aluminum nitride (AlN), Ga_Al-S_N complex, charge -1, atom: S with 3 Al at 2.21 to 2.24 Å and 1 Ga at 2.44 Å, part of the defect
functional: HSE06 ΔSCF on r²SCAN geometries
remark: such values missed their lab check, which had only other elements
S 2p XPS chemical shift vs. S on the N site (q = +1): -1.21 eV

monoclinic hafnium oxide, Ca_Hf-S_O complex, charge 0, on the O site with 3 Hf at 2.04 to 2.14 Å, atom: S with 1 O at 1.70 Å, 3 Hf at 2.51 to 2.69 Å and 1 Ca at 2.67 Å, part of the defect
functional: HSE06 ΔSCF on r²SCAN geometries
remark: such values missed their lab check, which had only other elements
S 2p XPS chemical shift vs. S on the O site (q = 0): 2.65 eV

4H-silicon carbide, B_C-S_C complex, 4H polytype, charge +1, on the C site with 4 Si at 1.89 Å and the C site with 4 Si at 1.88 to 1.90 Å, atom: S with 4 Si at 2.17 to 2.20 Å, part of the defect
functional: PBEsol ΔSCF on r²SCAN geometries
remark: such values missed their lab check, which had only other elements
S 2p XPS chemical shift vs. S on the C site (q = +2): -0.51 eV

tungstenite (tungsten disulfide) in P6_3/mmc, Mo_W-H_i complex, 2H polytype, at the measured lattice, charge -1, atom: S with 2 W at 2.39 to 2.41 Å and 1 Mo at 2.41 Å, 2.4 Å from the defect
functional: HSE06 ΔSCF on r²SCAN geometries
remark: such values missed their lab check, which had only other elements
S 2p core-level binding energy shift from the defect-free crystal: -0.67 eV

zinc blende ZnS in F-43m, Cl_S-Na_Zn complex, charge 0, atom: S with 3 Zn at 2.28 Å and 1 Na at 2.56 Å, 2.6 Å from the defect
functional: HSE06 ΔSCF on r²SCAN geometries
remark: such values missed their lab check, which had only other elements
S 2p core-level binding energy shift from the defect-free crystal: -0.65 eV

germanium (Ge), In_Ge-S_Ge complex, at the measured lattice, charge +1, atom: S with 3 Ge at 2.46 to 2.47 Å and 1 In at 2.68 Å, part of the defect
functional: HSE06 ΔSCF on r²SCAN geometries
remark: such values missed their lab check, which had only other elements; one k-point can split like atoms by about 0.3 eV
S 2p XPS chemical shift vs. S on the Ge site (q = 0): 0.86 eV